Computed values

NaScVF6 [P4_2nm]; r2SCAN+U; energy of formation: -3.6 eV per atom
AuSe2O5 [C2/c]; r2SCAN+rVV10; energy of formation: -0.6 eV per atom
LiCmO2 [P2_1/c]; r2SCAN; energy of formation: -2.9 eV per atom
MnPtO4 [I41md]; r2SCAN+U; energy of formation: -1.3 eV per atom
K2LiScCl6 [P2_1/c]; r2SCAN+rVV10; energy of formation: -2.4 eV per atom
ScCuZn3 [P21/m]; r2SCAN; energy of formation: -0.3 eV per atom
Na4PmTb3Te8 [R-3m]; r2SCAN+rVV10; energy of formation: -1.6 eV per atom
La3ZnO [Pm-3m]; r2SCAN+rVV10; energy of formation: -1.4 eV per atom
La7OsBr12 [R-3]; r2SCAN+rVV10; energy of formation: -1.9 eV per atom
Ba3LaAg4 [Pm]; r2SCAN; energy of formation: -0.2 eV per atom
Ra2TcF8 [C2/m]; r2SCAN; energy of formation: -3.4 eV per atom
Ni4Rh3Zn [I4/mmm]; r2SCAN; energy of formation: 0.0 eV per atom
Ni4GaGe3 [Pmc21]; r2SCAN; energy of formation: -0.3 eV per atom
LaCu3Ga2 [P6_3/mmc]; r2SCAN; energy of formation: -0.4 eV per atom
Mn9Fe4O24 [Cm]; r2SCAN+U; energy of formation: -1.7 eV per atom
Cs2TlCuBr5 [Cmc21]; r2SCAN+U+rVV10; energy of formation: -1.2 eV per atom